DFT results

We ran HSE06 ΔSCF on r2SCAN+rVV10 geometries on a C atom (in C2H4O; bonded to H, O and C, and to C of the surface) of reacted MeCHO (turned into C3H7O (with CH3 from the slab, on Si)) on amorphous SiO2 slab with 2.1 –OSiMe3/nm² and 2.1 OH/nm² on its surface (coverage 0.69 per nm²) (remark: its lab check passed, but had no case like this; one small patch, and a learned potential made the glass; the surface is metastable, as it has a lower form; other products may be lower) and found that its core-level C 1s binding energy (from the vacuum level of the adsorbate-free surface, calibrated to one measured line) is 291.37 eV.
When a C atom (in CH2Ga; bonded to 2 H and Ga, and to Ga of the surface) of the adsorbed product of the step O-GaMe2* → O-Ga(CH2)* + CH4 (earlier: GaMe3 binds at O-H and loses Me as CH4) on hydroxyl-terminated beta-Ga2O3 (010) surface carrying 5.8 OH/nm² at terminal sites and 5.8 OH/nm² at bridging sites (coverage 0.73 per nm²) is calculated with PBEsol ΔSCF on r2SCAN+rVV10 geometries (remark: its lab check passed, but had no case like this; the product may have lower forms), the core-level C 1s binding energy (from the vacuum level of the adsorbate-free surface, calibrated to one measured line) is 288.36 eV.
We ran RPBE ΔSCF on r2SCAN+rVV10 geometries on a C atom (bonded to O and 2 C; one of 3 alike) of intact adsorbed Ru(acac)3 on uncovered (0001) face of ruthenium (coverage 0.63 per nm²) (remark: its lab check passed, but had no case like this; partly dissociated, with a bond stretched by over 18%) and found that its core-level C 1s binding energy (from the Fermi level, calibrated to one measured line) is 285.82 eV.
We ran HSE06 ΔSCF on r2SCAN+rVV10 geometries on a C atom (in C2H6Al; bonded to 3 H and Al, and to Zn of the surface) of the adsorbed product of the step AlMe3 → AlMe2* + Me* on bare w-ZnO(10-10) (coverage 0.75 per nm²) (remark: its lab check passed, but had no case like this; the product may have lower forms) and found that its core-level C 1s binding energy (from the vacuum level of the adsorbate-free surface, calibrated to one measured line) is 289.10 eV.
We ran r2SCAN ΔSCF on r2SCAN+rVV10 geometries on a C atom (bonded to 2 H, C and Al, and to Zr of the surface) of intact adsorbed AlEt3 on hydroxylated (-111) face of monoclinic-phase ZrO2 bearing 4.5 bridging OH groups per square nanometer (coverage 0.75 per nm²) (remark: its lab check passed, but had no case like this; a bond of the surface opens) and found that its core-level C 1s binding energy (from the vacuum level of the adsorbate-free surface, calibrated to one measured line) is 288.14 eV.
When a C atom (bonded to 3 H and C; one of 2 alike) of intact adsorbed iPrOH on bare Pt(111) (coverage 0.94 per nm²) is calculated with r2SCAN ΔSCF on r2SCAN+rVV10 geometries, the core-level C 1s binding energy (from the Fermi level, calibrated to one measured line) is 284.07 eV.
We ran HSE06 ΔSCF on r2SCAN+rVV10 geometries on a C atom (bonded to 3 H and C; one of 2 alike) of intact adsorbed AlMe2(OiPr) on pristine (001) facet of m-HfO2 (coverage 0.95 per nm²) (remark: its lab check passed, but had no case like this; the surface is metastable, as it has a lower form; at best metastable, as a reacted form is lower; a bond of the surface opens) and found that its core-level C 1s binding energy (from the vacuum level of the adsorbate-free surface, calibrated to one measured line) is 290.12 eV.
We ran r2SCAN ΔSCF on r2SCAN+rVV10 geometries on a C atom (in C2H6Al; bonded to 3 H and Al; one of 2 alike) of the adsorbed product of the step S-H* + AlMe3 → S-AlMe2* + CH4 on SH- and H-passivated Ge(100)-2×1 (one of each per dimer, SH lining one side of the row and H the other) (coverage 0.78 per nm²) (remark: its lab check passed, but had no case like this; the product may have lower forms) and found that its core-level C 1s binding energy (from the vacuum level of the adsorbate-free surface, calibrated to one measured line) is 288.10 eV.
We ran PBEsol ΔSCF on r2SCAN+rVV10 geometries on a C atom (in a molecule with no bond to the surface; bonded to 3 H and Si; one of 6 alike) of intact adsorbed SiMe3(NHSiMe3) on a-Si3N4 with 4.3 NH2 sites and 4.3 NH sites per nm² of surface (coverage 0.86 per nm²) (remark: its lab check passed, but had no case like this; one small patch, and a learned potential made the glass; the surface is metastable, as it has a lower form) and found that its core-level C 1s binding energy (from the vacuum level of the adsorbate-free surface, calibrated to one measured line) is 288.28 eV.
We ran PBEsol ΔSCF on r2SCAN+rVV10 geometries on a C atom (bonded to H, 2 C and Zr) of intact adsorbed ZrCp(NMe2)3 on pristine CoSi2(111) terminated by a complete Si–Co–Si triple layer (coverage 0.91 per nm²) (remark: its lab check passed, but had no case like this; partly dissociated, with a bond stretched by over 18%; a charge-transfer final state, so the main line may lie higher) and found that its core-level C 1s binding energy (from the Fermi level, calibrated to one measured line) is 284.06 eV.
We ran PBEsol ΔSCF on r2SCAN+rVV10 geometries on a C atom (in C9H24HfN3; bonded to 3 H and C; one of 3 alike) of the adsorbed product of the step O-H* + Hf(NEtMe)4 → O-Hf(NEtMe)3* + HNEtMe on chlorinated α-Al2O3(0001), with 5.1 terminal Cl and 5.1 bridging OH per nm² (coverage 0.73 per nm²) (remark: its lab check passed, but had no case like this; the product may have lower forms) and found that its core-level C 1s binding energy (from the vacuum level of the adsorbate-free surface, calibrated to one measured line) is 291.12 eV.
When a C atom (bonded to H, 2 C and Co; one of 5 alike) of intact adsorbed CoCp(CO)2 on uncovered (110) face of tungsten (coverage 0.88 per nm²) is calculated with r2SCAN ΔSCF on r2SCAN+rVV10 geometries (remark: its lab check passed, but had no case like this; at best metastable, as a reacted form is lower), the core-level C 1s binding energy (from the Fermi level, calibrated to one measured line) is 284.54 eV.